PET-OMAD-S (machine-learned potential) run on Ta-Zn compound Ta5Zn [P-62m, no. 189] (remark: without LO-TO splitting) finished: ω_max(Γ) = 186 cm-1
DFT (PBEsol) run on thallium tin zinc telluride Tl2SnZn2Te4 [C2/m, no. 12] (remark: without LO-TO splitting) finished: ω_max(Γ) = 177 cm-1
DFT (PBEsol) run on cesium copper sulfide CsCu3S2 [C2/m, no. 12], on the lattice of TlCu3S2 (remark: without LO-TO splitting) finished: ω_max(Γ) = 343 cm-1
DFT (PBEsol) run on Pd7Cd [Fm-3m] (remark: without LO-TO splitting) finished: ω_max(Γ) = 229 cm-1
SevenNet-l3i5 (machine-learned potential) run on ordered TaW0.5Mo0.5P2 [P-6m2, no. 187] (remark: without LO-TO splitting) finished: ω_max(Γ) = 441 cm-1
DFT (PBEsol) run on CaZr2TeO8 [Cmmm] (remark: without LO-TO splitting) finished: ω_max(Γ) = 770 cm-1
PET-MAD-S 1.6 (machine-learned potential) run on ordered Cs0.5Rb0.5NaSe [P4mm, no. 99] (remark: without LO-TO splitting) finished: ω_max(Γ) = 199 cm-1
HSE06 hybrid DFT run on Mo-Cu-Au compound MoCu2Au2 [P-3m1, no. 164] (remark: without LO-TO splitting) finished: ω_max(Γ) = 228 cm-1
r2SCAN meta-GGA run on Ag-Ru compound AgRu7 [P4/mmm, no. 123] (remark: without LO-TO splitting) finished: ω_max(Γ) = 240 cm-1
SG4 run on C15 ZrCr2 [Fd-3m, no. 227] (remark: without LO-TO splitting) finished: ω_max(Γ) = 349 cm-1
DFT (PBEsol) run on tantalum tungsten nitride TaW4N5 [Amm2, no. 38] (remark: without LO-TO splitting) finished: ω_max(Γ) = 591 cm-1
SevenNet-l3i5 (machine-learned potential) run on nickel aluminum germanide NiAlGe [F-43m, no. 216], +2.4% uniaxial strain along [110], other dimensions held (remark: without LO-TO splitting) finished: ω_max(Γ) = 268 cm-1
rVV10 run on nickel perrhenate [P-3m1, no. 164], +3% biaxial strain in the (0001) plane (remark: without LO-TO splitting) finished: ω_max(Γ) = 965 cm-1
SevenNet-0 (machine-learned potential) run on Zn-Al compound ZnAl3 [I4/mmm, no. 139] (remark: without LO-TO splitting) finished: ω_max(Γ) = 220 cm-1
DFT (PBEsol) run on V-Mo compound V5Mo [P-3m1, no. 164] (remark: without LO-TO splitting) finished: ω_max(Γ) = 286 cm-1
HSE06 hybrid DFT run on Y3PtGa3Si2 [P-62m] (remark: without LO-TO splitting) finished: ω_max(Γ) = 323 cm-1
r2SCAN meta-GGA run on RbCeS2 [R-3m], -1.2% uniaxial strain along [1-100] (remark: without LO-TO splitting) finished: ω_max(Γ) = 248 cm-1
HSE06 hybrid DFT run on LaZn3Ga [I4mm] (remark: without LO-TO splitting) finished: ω_max(Γ) = 208 cm-1
r²SCAN+D3(BJ) run on RuNO2F6 [Cmmm, no. 65], at 6 GPa (remark: without LO-TO splitting) finished: ω_max(Γ) = 2464 cm-1
r2SCAN meta-GGA run on GeSiC [Imm2], -3% uniaxial strain along [100] (remark: without LO-TO splitting) finished: ω_max(Γ) = 699 cm-1
HSE06 hybrid DFT run on Sr2Zn4GaSnGe2 [Amm2, no. 38] (remark: without LO-TO splitting) finished: ω_max(Γ) = 237 cm-1
DFT-LDA run on titanium disulfide [P4_2/mnm, no. 136] (remark: without LO-TO splitting) finished: ω_max(Γ) = 422 cm-1
r2SCAN meta-GGA run on ordered ZnGa0.5Al1.5O4 [R-3m, no. 166] (remark: without LO-TO splitting) finished: ω_max(Γ) = 760 cm-1
PET-OMAD-S (machine-learned potential) run on ZrSnTe [P4/nmm] (remark: without LO-TO splitting) finished: ω_max(Γ) = 208 cm-1
HISS run on W-Pt compound WPt3 [Pm-3m, no. 221], on the lattice of WNi3 (remark: without LO-TO splitting) finished: ω_max(Γ) = 305 cm-1
SevenNet-0 (machine-learned potential) run on Sr2LaTaO6 [C2/m] (remark: without LO-TO splitting) finished: ω_max(Γ) = 739 cm-1
HISS run on MgCd2S2Te [P3m1, no. 156], at 3 GPa (remark: without LO-TO splitting) finished: ω_max(Γ) = 330 cm-1
r2SCAN meta-GGA run on palladium telluride Pd2Te [P6_3/mmc, no. 194] (remark: without LO-TO splitting) finished: ω_max(Γ) = 177 cm-1
DFT (PBEsol) run on Ta-Ni compound TaNi [P4/nmm, no. 129] (remark: without LO-TO splitting) finished: ω_max(Γ) = 226 cm-1
DFT (PBEsol) run on potassium lithium titanium selenide K2Li2TiSe4 [C222, no. 21], +1.5% shear strain between [100] and [001] (remark: without LO-TO splitting) finished: ω_max(Γ) = 448 cm-1
PET-OMAD-S (machine-learned potential) run on tantalum vanadium carbide TaVC2 [Pmmn, no. 59] (remark: without LO-TO splitting) finished: ω_max(Γ) = 693 cm-1
PET-OMAD-S (machine-learned potential) run on ordered Ta0.5Nb0.5As0.5P0.5 [Pmm2, no. 25] (remark: without LO-TO splitting) finished: ω_max(Γ) = 372 cm-1